Computed values

## rock salt ZnO with Se on 2.08% of the anion sites, no external stress, supercell composition Zn48O47Se
DFT-PBEsol results
remark: the same calculation in HSE06 missed its lab check
theoretical electronic band gap (counting any defect levels): 0.66 eV